Computed values

With BEEF-vdW, we obtain for TaRu7 (space group P-6m2) a magnetization M of 0.00 μB/atom.
With the study of a magnetic slab (r2SCAN), we obtain for Mn2CoRu (space group F-43m) a calculated surface Eg (insulating spin channel) of 0.00 eV.
Calculations on ZrPd6Au (space group P4/mmm) with PBEsol yield a calculated E_gap of 0.00 eV.
With r2SCAN+U ΔSCF, scaled to measurement, we obtain for Ca6HfO8 (space group Fm-3m) an energy of the first 4f→5d absorption band of Ce³⁺ of 2.59 eV and a 5d-to-4f radiative transition energy of trivalent cerium of 2.33 eV.
Calculations on La2Zn5Al (space group Cmcm) with r2SCAN+rVV10 yield a mean atomic volume of 20.7 A^3/atom.
With r2SCAN+rVV10, we obtain for LiTlTe (space group P4/nmm) an enthalpy of formation of -0.74 eV atom⁻¹.
With HSE06, we obtain for Nd4Zr3TiO14 (space group R-3m) (remark: 4f levels left out) a calculated E_gap of 4.90 eV.
Calculations on the (201) facet of Fe7Ni5 (space group Cmmm) with r2SCAN yield an adsorption energy E_ads of O at the r2SCAN level of -1.096 eV.